Calculated properties

a-InGaZnO₄ obtained at a quenching rate of 3 K ps⁻¹, O atom (bonded to 2 In and 1 Ga; 3.20 Å from the defect) at interstitial H (charge -1; as H on metal; nearest metals In at 1.8 Å, Ga at 2.7 Å, Zn at 2.9 Å, Ga at 2.9 Å and In at 2.9 Å) | LAK on r2SCAN geometries (remark: such values missed their lab check; a learned potential made the glass; usually not the lowest form at this charge; includes a lasting rearrangement of the glass) | ¹⁷O quadrupole coupling C_Q (eQV_zz/h): 5.01 MHz